Simulation summary

r2SCAN+rVV10 run on Ta(110)/W-terminated WC(0001) (remark: this method failed its lab check) finished: work of separation = 5.44 J/m^2, Wad (capped at 2γ_metal) = 5.44 J/m^2, Young contact angle θY = 25 deg
r2SCAN+rVV10 run on Ibam SiS2(010) on Fdd2 Au2O3(010) finished: work of separation = 1.05 J/m^2, shortest film–substrate distance = 1.62 Å, interface dipole Δ = -1.15 eV
r2SCAN+rVV10 with HSE06 band edges run on Cu2ZnSnSe4(001) covered by MgS(100) finished: ΔEv (film relative to the substrate) = -0.71 eV, ΔEc (film relative to the substrate) = 2.37 eV
HSE06+SOC run on AlAs0.0625P0.9375/GaAs0.3125P0.6875 on GaAs0.3125P0.6875(001) finished: ΔEc (second layer relative to the first layer) = 0.641 eV, ΔEv (first layer relative to the second layer) = -0.745 eV, calculated band gap Eg of the first layer = 2.160 eV, calculated band gap Eg of the second layer = 2.056 eV